Calculated properties

| crystal | space group | case | theory | remark | result |
|---|---|---|---|---|---|
| outward diffusive transport of carbon at the stepped (10-15)-oriented Ru surface | - | 1.0 C/nm², most stable site at 2.15–4.3 Å depth → most stable site at depth ≤ 2.15 Å | r2SCAN+rVV10 + harmonic transition-state theory on rescaled rev-vdW-DF2 geometries and vibrations | the same calculation in rev-vdW-DF2 missed its lab check | log10 of the rate constant in s⁻¹ (200 °C) -4.0; log10 of the rate constant in s⁻¹ (300 °C) -1.1; log10 of the rate constant in s⁻¹ (400 °C) 1.0 |
| rutile O2Sn | No. 136 | Pt substituting for Sn, overall spin moment 1 μB when the defect charge is +1, 0 μB when it is 0 | DFT-HSE06 | such values missed their lab check | emission width at 0 K (electron capture at charge +1) 0.51 eV |